Computed values

r²SCAN gives a neutral Ga monovacancy (V_Ga) (9-fold site) in Ga5 Rh1 Zr3 [P31m] (simulation box of 27 atoms) a mean density of states in a window of roughly ±0.4 eV centred on EF of 0.369 states/eV per atom. r²SCAN gives Fe3Al4 [C2/m] a mean density of states in a window of roughly ±0.4 eV centred on EF of 0.400 states/eV per atom, a near-EF spin polarization of -29.43 % and a max. atomic spin moment ms of 2.275 μB. r2SCAN+SOC predicts that P substituting for C (site 4 of 4) in Ta5V2C7 [R-3m] (4.76% P) has a mean density of states in a window of roughly ±0.4 eV centred on EF of 0.368 states/eV per atom. HSE gives Co2 Nb1 [Fd-3m] a mean density of states in a window of roughly ±0.4 eV centred on EF of 0.870 states/eV per atom. rVV10 predicts that Br on the Te site (Br_Te) (site 3 of 3) in Pt5 Se7 Te3 [P1] (substituted fraction x = 1/6) has a mean density of states in a window of roughly ±0.4 eV centred on EF of 0.376 states/eV per atom. r²SCAN gives Co on the Ru site (Co_Ru) in B1 Ca1 Ru2 Zn2 [P4/mmm] (substituted fraction x = 1/8) a mean density of states in a window of roughly ±0.4 eV centred on EF of 0.589 states/eV per atom. r2SCAN+rVV10 gives a neutral Fe monovacancy (V_Fe) (next to 6 Co and 6 Ni) in Co2 Fe2 Ni3 Pt1 [Pmm2] (simulation box of 32 atoms) a mean density of states in a window of roughly ±0.4 eV centred on EF of 0.628 states/eV per atom, a near-EF spin polarization of -58.57 %, a net spin magnetisation per cell of 46.46 μB and a max. atomic spin moment ms of 3.263 μB. HSEsol predicts that a neutral Zn monovacancy (V_Zn) in Au10 Bi1 Zn2 [P-1] (simulation box of 26 atoms) has a mean density of states in a window of roughly ±0.4 eV centred on EF of 0.302 states/eV per atom. BEEF-vdW gives Ga on the Zn site (Ga_Zn) in Cu3 Ni4 Zn1 [I4/mmm] (substituted fraction x = 1/4) a mean density of states in a window of roughly ±0.4 eV centred on EF of 1.055 states/eV per atom. GGA-PBEsol predicts that Ag2 Sr3 [R-3] has a mean density of states in a window of roughly ±0.4 eV centred on EF of 0.738 states/eV per atom. mBEEF predicts that C on the N site (C_N) (next to 3 Mo and 3 Ru) in Cr1 Mo2 N4 Ru1 [P-3m1] (substituted fraction x = 1/16) has a mean density of states in a window of roughly ±0.4 eV centred on EF of 0.547 states/eV per atom, a near-EF spin polarization of -13.68 %, a net spin magnetisation per cell of 11.4 μB and a max. atomic spin moment ms of 2.669 μB. rev-vdW-DF2 gives a neutral Pt vacancy (site 1 of 2) in HfTiPt2Se8 [P2/m] (24-atom cell) a mean density of states in a window of roughly ±0.4 eV centred on EF of 0.396 states/eV per atom. r²SCAN gives a neutral Te monovacancy (V_Te) (next to 5 La and 1 Sr) in La4 Sr1 Te5 [I4/mmm] (simulation box of 30 atoms) a mean density of states in a window of roughly ±0.4 eV centred on EF of 0.667 states/eV per atom. GGA-PBEsol gives a neutral Mo self-interstitial (Mo_i) in C2 Mo3 W1 [P2] (simulation box of 24 atoms) a mean density of states in a window of roughly ±0.4 eV centred on EF of 0.535 states/eV per atom. GGA-PBEsol gives a neutral N vacancy in Sr2IrN2 [I4/mmm] (25-atom cell) a mean density of states in a window of roughly ±0.4 eV centred on EF of 0.696 states/eV per atom. GGA-PBEsol predicts that Al1 Ti2 [P6_3/mmc] has a mean density of states in a window of roughly ±0.4 eV centred on EF of 1.087 states/eV per atom. GGA-PBEsol predicts that a neutral Si monovacancy (v_Si) (site 1 of 3) in Ru4 Si3 V1 [P4/mmm] (simulation box of 32 atoms) has a mean density of states in a window of roughly ±0.4 eV centred on EF of 0.380 states/eV per atom, a net spin magnetisation per cell of 0.003 μB and a max. atomic spin moment ms of 0.001 μB. r2SCAN-L predicts that SrRu2P2 [I4/mmm] has a mean density of states in a window of roughly ±0.4 eV centred on EF of 0.345 states/eV per atom. GGA-PBEsol predicts that a neutral C monovacancy (V_C) in C2 Hf1 Ta1 [R-3m] (simulation box of 28 atoms) has a mean density of states in a window of roughly ±0.4 eV centred on EF of 0.256 states/eV per atom. r²SCAN predicts that a neutral Ti-on-Rh antisite in Ti4Rh3 [R-3] (28-atom cell) has a mean density of states in a window of roughly ±0.4 eV centred on EF of 0.971 states/eV per atom. TM predicts that As substituting for O (2-fold site) in Ba5V5O14 [P-3m1] (1 in 14) has a mean density of states in a window of roughly ±0.4 eV centred on EF of 0.258 states/eV per atom, a near-EF spin polarization of 78.93 %, a net spin magnetisation per cell of 6 μB and a max. atomic spin moment ms of 1.930 μB. SOGGA11 gives a neutral Mo monovacancy (V_Mo) in Br1 Mo3 S3 [R-3] (simulation box of 28 atoms) a mean density of states in a window of roughly ±0.4 eV centred on EF of 0.434 states/eV per atom. DFT-LDA gives a neutral In monovacancy (V_In) in In3 Mg3 Pd1 Rh2 [P-62m] (simulation box of 27 atoms) a mean density of states in a window of roughly ±0.4 eV centred on EF of 0.466 states/eV per atom. HSE gives Sr on the La site (Sr_La) in In2 La1 Sn1 [P4/mmm] (substituted fraction x = 1/8) a mean density of states in a window of roughly ±0.4 eV centred on EF of 0.426 states/eV per atom. r²SCAN predicts that Cr on the Al site (Cr_Al) in Zr3AlC2 MAX phase [P6_3/mmc] (substituted fraction x = 1/6) has a mean density of states in a window of roughly ±0.4 eV centred on EF of 0.326 states/eV per atom, a near-EF spin polarization of -6.95 %, a net spin magnetisation per cell of 4.746 μB and a max. atomic spin moment ms of 4.231 μB. GGA-PBEsol gives Pb on the Ru site (Pb_Ru) in Ru1 Sn2 [I4/mcm] (substituted fraction x = 1/8) a mean density of states in a window of roughly ±0.4 eV centred on EF of 0.503 states/eV per atom. rMS-RPBEl gives S on the Se site (S_Se) (next to 4 Ca and 2 Y) in Ca1 Se2 Y1 [P4/mmm] (5% S substitution) a mean density of states in a window of roughly ±0.4 eV centred on EF of 0.301 states/eV per atom. rev-vdW-DF2 predicts that a neutral Pd vacancy (site 1 of 3) in PdNi2Se2 [C2/m] (40-atom cell) has a mean density of states in a window of roughly ±0.4 eV centred on EF of 0.814 states/eV per atom. rev-vdW-DF2 predicts that Nb2Pt2S7Br [P3m1] (middle pair) (remark: doubtful: the average over energy may be far from the value at the Fermi level itself, and can even change the other way) has a mean density of states in a window of roughly ±0.4 eV centred on EF of 0.411 states/eV per atom. SG4 predicts that B2 IrAl has a mean density of states in a window of roughly ±0.4 eV centred on EF of 0.355 states/eV per atom. WC predicts that VInO3 [R3c] has a mean density of states in a window of roughly ±0.4 eV centred on EF of 0.550 states/eV per atom, a near-EF spin polarization of 98.28 % and a max. atomic spin moment ms of 1.664 μB. HSE12 gives Y3Rh2NiIn3 [P31m] a mean density of states in a window of roughly ±0.4 eV centred on EF of 0.469 states/eV per atom.